DFT results

| Crystal | Case | Theory | Remark | QCC C_Q for Zn-67 [MHz] |
|---|---|---|---|---|
| amorphous InGaZnO4 of low density (4.75 g/cm³) | Zn atom (bonded to 4 O; 3.42 Å from the defect) at interstitial H (charge +1; as a hydroxyl; nearest metals Ga at 2.6 Å, In at 2.8 Å, Ga at 2.9 Å, Zn at 3.0 Å and Zn at 3.4 Å) | HSE06 on r²SCAN geometries | such values missed their lab check; a learned potential made the glass; the sign means little, as η is near 1 | 7.7 |